Simulation summary

IrAl-on-IrAl(110) thermal ALD (Al/Ir-terminated starting surface, Ir(CH2CHCH2)3 pulse then AlH(CH3)2 pulse), doses: 10 Pa for 2 s then 100 Pa for 10 s, with 5 s purges / a mean-field microkinetic model on r²SCAN+rVV10//rev-vdW-DF2 (worse than guessing on published processes) (remark: this model missed its lab check; the model has no sink for the precursor's carbon, so any that stays limits growth; no growth of IrAl, with solid C favoured; that may be false, as this functional puts deposition too far uphill) / net areal density of Al atoms added per cycle at 100 °C 0.00 atoms/nm² / net areal density of Ir atoms added per cycle at 100 °C 0.00 atoms/nm² / net areal density of Al atoms added per cycle at 200 °C 0.00 atoms/nm² / net areal density of Ir atoms added per cycle at 200 °C 0.00 atoms/nm²
Sc + Cu system (two neutral atoms in free space), zero of energy at infinitely separated atoms, lowest electronic state obtained / scalar-relativistic PBE0 (remark: not checked against measurements) / two-body interaction energy at 0.5 Å separation 1098.5 eV / two-body interaction energy at 0.6 Å separation 566.4 eV / two-body interaction energy at 0.7 Å separation 314.0 eV / two-body interaction energy at 0.8 Å separation 186.2 eV / two-body interaction energy at 0.9 Å separation 115.2 eV / two-body interaction energy at 1 Å separation 72.17 eV